## Sc3InAl2N6 (C2/m), neutral In-on-Sc antisite (site 2 of 2), 36-atom cell
DD-RSH-CAM results
calculated largest Eg near the Fermi energy: 2.962 eV
calculated HOMO-LUMO gap: 2.962 eV

## Mg₃BN₃ (P6₃/mmc, No. 194), P_N center (5-fold site), substituted fraction x = 1/24
LAK results
calculated largest Eg near the Fermi energy: 1.343 eV
calculated HOMO-LUMO gap: 1.343 eV

## K2FeO6I (Fm-3m)
r2SCANh results
remark: not the ground state
calculated largest Eg near the Fermi energy: 1.478 eV
calculated HOMO-LUMO gap: 1.478 eV
largest atomic spin magnetic moment: 4.158 Bohr magnetons

## ferroelectric NbLiO₃ (R3c, No. 161)
hybrid DFT (HSE06) results
calculated largest Eg near the Fermi energy: 5.027 eV
calculated HOMO-LUMO gap: 5.027 eV
observed: optical gap = 3.78 eV (single crystal, indirect, non-reduced crystal, optical absorption)